Simulation summary

According to HSE06 hybrid DFT, Sn replacing Al (SnAl) in Co4PtNiAl2 in No. 12 (1-in-8 replacement) (remark: doubtful: it includes the strain energy of another functional's geometry) has a substitutional energy of 1.19 eV. At the r2SCAN-L level, Sc replacing Al (ScAl) in PdAl2 in No. 225 (1-in-16 replacement) shows a substitutional energy of 0.06 eV. According to r2SCAN meta-GGA, Li replacing Pd (LiPd) in orthorhombic PdSi (1-in-16 replacement) has a substitutional energy of 1.18 eV. At the r2SCAN meta-GGA level, Sn replacing Ga (SnGa) (site 2 of 2) in ZnGa4Al5 in No. 2 (1-in-20 replacement) shows a substitutional energy of 0.75 eV.